At the r2SCAN+rVV10 level, the etch step (*N)2(*NH)Si(NH2) + HF(g) + NH3(g) → (*N)(*NH)SiF(NH2) + *NH + NH3(g) (HF breaking the Si-N back bond (to *N), with NH3 as the proton's relay) on non-crystalline Si3N4 with surface concentrations [NH2] = 4.3 nm⁻² and [NH] = 4.3 nm⁻² (at the Si that starts bonded to N at 1.71, N at 1.71, N at 1.81 and N at 1.85 Å, whose 1.81 Å bond breaks, 1.16 nm² cell) (remark: not checked against measurements; its edge-sharing tetrahedra may be unusually reactive; one patch of a glass that a learned potential made; one site of one small amorphous model; the surface is metastable, as it has a lower form) shows a reaction energy (from the separated reactants to the separated products) of -0.05 eV and a reaction energy (from the separated reactants to the adsorbed products, before desorption) of -0.62 eV.